Simulation summary

BeCd5Te6 (R3) was studied in TASK, where its electron effective mass equals 0.16 m0.